Tm$_{3}$Fe$_{4}$Ge$_{4}$ (Immm) by DFT (r2SCAN) → electrons per atom (filled shells, Tm 5d) 2.3, band centre from the Fermi level (filled shells, Tm 5d) -2.85 eV, electrons per atom (filled shells, Fe 3d) 6.7, band centre from the Fermi level (filled shells, Fe 3d) -2.64 eV, electrons per atom (filled shells, Ge 4s) 1.4, band centre from the Fermi level (filled shells, Ge 4s) -9.24 eV
Ta2CoNiIr2Zn2 (P-4m2) by DFT (r2SCAN) → electrons per atom (filled shells, Ta 5d) 4.1, band centre from the Fermi level (filled shells, Ta 5d) -3.52 eV, electrons per atom (filled shells, Co 3d) 7.8, band centre from the Fermi level (filled shells, Co 3d) -2.56 eV, electrons per atom (filled shells, Ni 3d) 8.9, band centre from the Fermi level (filled shells, Ni 3d) -2.20 eV
Sc$_{5}$Al$_{2}$Sb (I4/mcm) by DFT (r2SCAN) → electrons per atom (filled shells, Sb 5p) 4.0, band centre from the Fermi level (filled shells, Sb 5p) -3.47 eV
U$_{6}$Fe$_{16}$Si$_{7}$ (Fm$\bar{3}$m) by DFT (r2SCAN) → electrons per atom (filled shells, U 6d) 3.3, band centre from the Fermi level (filled shells, U 6d) -2.75 eV, electrons per atom (filled shells, U 5f) 2.9, band centre from the Fermi level (filled shells, U 5f) -0.90 eV, electrons per atom (filled shells, Fe 3d) 6.7, band centre from the Fermi level (filled shells, Fe 3d) -2.60 eV
VMoFe2 (P4/mmm) by DFT (r2SCAN) → electrons per atom (filled shells, V 3d) 3.9, band centre from the Fermi level (filled shells, V 3d) -2.20 eV, electrons per atom (filled shells, Mo 4d) 5.4, band centre from the Fermi level (filled shells, Mo 4d) -2.43 eV, electrons per atom (filled shells, Fe 3d) 6.7, band centre from the Fermi level (filled shells, Fe 3d) -2.86 eV
Ca$_{2}$Pd$_{2}$Cu$_{4}$P$_{5}$ (I4/mmm) by DFT (r2SCAN) → electrons per atom (filled shells, Pd 4d) 9.3, band centre from the Fermi level (filled shells, Pd 4d) -3.77 eV, electrons per atom (filled shells, Cu 3d) 9.7, band centre from the Fermi level (filled shells, Cu 3d) -3.45 eV, electrons per atom (filled shells, P 3p) 4.1, band centre from the Fermi level (filled shells, P 3p) -4.60 eV
V$_{2}$Ru$_{5}$Si (Pbam) by DFT (r2SCAN) → electrons per atom (filled shells, V 3d) 3.7, band centre from the Fermi level (filled shells, V 3d) -2.59 eV, electrons per atom (filled shells, Ru 4d) 7.3, band centre from the Fermi level (filled shells, Ru 4d) -3.00 eV, electrons per atom (filled shells, Si 3p) 2.8, band centre from the Fermi level (filled shells, Si 3p) -4.48 eV
colquiriite-type LiCaGaF$_{6}$ by DFT (r2SCAN) → electrons per atom (filled shells, Ga 4s) 0.4, band centre from the valence band top (filled shells, Ga 4s) -4.38 eV, electrons per atom (filled shells, Ga 4p) 0.6, band centre from the valence band top (filled shells, Ga 4p) -2.57 eV, electrons per atom (filled shells, F 2p) 5.7, band centre from the valence band top (filled shells, F 2p) -1.09 eV